Computed values

GGA-PBEsol predicts that In4AlAs5 (Cm) (+3% uniaxial strain along [010]) has an E_strained − E_unstrained of 5.471 meV/atom and a uniaxial stress (tension positive) of 2.162 GPa.
MACE-MPA-0 (machine-learned potential) predicts that ordered W0.5Mo0.5N (Pmm2) (+4.5% [001]/[100] shear strain) has an E_strained − E_unstrained of 11.16 meV/atom and a shear stress component of 8.053 GPa.
PET-OMat-S (machine-learned potential) gives Cd2CsF6Rb (Fm-3m) (uniaxial [111] strain of +1%) an E_strained − E_unstrained of 0.286 meV/atom and a uniaxial stress (tension positive) of 0.497 GPa.
PET-OMat-S (machine-learned potential) gives Cu2GeMn2Sb (Pmm2) (biaxial ε∥ = +1%, (100) plane) an E_strained − E_unstrained of 1.167 meV/atom and a mean biaxial stress (tension positive) of 1.150 GPa.
GGA-PBEsol predicts that Mg14AgSb (P-6m2) (-2% uniaxial strain along [0001]) (remark: doubtful) has an E_strained − E_unstrained of 2.254 meV/atom.
LDA predicts that a 2D form of C (+1.5% uniaxial strain along the shortest lattice vector) has an E_strained − E_unstrained of 6.186 meV/atom and a uniaxial stress (tension positive) of 5.083 N/m.
Stillinger-Weber (force field) gives a 2D form of ordered MoS0.5Se1.5 (+2% uniaxial strain along the shortest lattice vector) an E_strained − E_unstrained of 3.700 meV/atom and a uniaxial stress (tension positive) of 1.903 N/m.
PET-OMAD-S+D3(BJ) (machine-learned potential) gives HfSSe3Zr (P3m1) (biaxial ε∥ = +1.5%, (0001) plane) an E_strained − E_unstrained of 4.108 meV/atom and a mean biaxial stress (tension positive) of 1.946 GPa.
PET-MAD-S 1.6 (machine-learned potential) predicts that Ga3AlSb4 (Amm2) (+1% uniaxial strain along [010]) has an E_strained − E_unstrained of 0.705 meV/atom and a uniaxial stress (tension positive) of 0.754 GPa.
PET-OMat-S (machine-learned potential) gives NaSb3O9 (P6/mmm) (-2% biaxial strain in the (0001) plane) an E_strained − E_unstrained of 14.11 meV/atom and a mean biaxial stress (tension positive) of -8.014 GPa.
SevenNet-l3i5 (machine-learned potential) gives C14 Laves phase Fe2Ti ((0001)-plane biaxial strain: -4.5%, cell clamped out of plane) an E_strained − E_unstrained of 27.55 meV/atom and a mean biaxial stress (tension positive) of -14.84 GPa.
BKS (force field) gives β-cristobalite SiO2 (I-42d) (+1% biaxial strain in the (001) plane, other dimensions held) (remark: doubtful) an E_strained − E_unstrained of 3.728 meV/atom and a mean biaxial stress (tension positive) of 3.478 GPa.